DFT results

Task: estimate the HSE06 on r2SCAN geometries result for an O atom (bonded to 1 In and 2 Ga; 3.86 Å from the defect) at interstitial H (charge -1; as a hydroxyl; nearest metals Ga at 2.5 Å, In at 2.7 Å, Zn at 3.0 Å, In at 3.4 Å and In at 3.5 Å) in a-InGaZnO$_{4}$ (cooling rate 270 K/ps) (remark: such values missed their lab check; a learned potential made the glass; it may ionize in a larger cell; metals trap two of the electrons, and in HSE06 such forms are almost never as stable as charge +1).
Answer: nuclear quadrupole coupling constant C_Q of ¹⁷O 5.23 MHz